Within r2SCAN on HSE06 geometries, Ca on Al's site next to Ga on Al's site in wurtzite AlN in P63mc (charge 0, spin 1/2, about C1 symmetry, nucleus: Al with 4 N at 1.87 to 1.90 Å, 4.51 Å from the atom with the most spin) (remark: rough, as it's sensitive to the k-mesh; the isotropic part lacks core polarization) is found to have an isotropic ²⁷Al hyperfine coupling a of 2.92 MHz and an axial ²⁷Al hyperfine coupling b (A∥ = a + 2b) of 1.74 MHz.
A Zr–Zr defect pair (ZrAl–ZrAl) in corundum (aluminum oxide) (charge -1, spin 1/2, about Ci symmetry, nucleus: Al with 6 O at 1.85 to 2.00 Å, 3.55 Å from the atom with the most spin, mean of 2 alike) was studied in HSE06 (remark: the isotropic part lacks core polarization), where its isotropic ²⁷Al hyperfine coupling a equals 7.09 MHz and its axial ²⁷Al hyperfine coupling b (A∥ = a + 2b) equals 0.53 MHz.